Computed values

* Sn3S2Se4 (P3m1, No. 156): PET-OMat-S+D3(BJ) (machine-learned potential) volume 24.6 Å³/atom
* HoIr2Sn2 (I4/mmm): DFT-PBEsol magnetic moment 0.70 μB/atom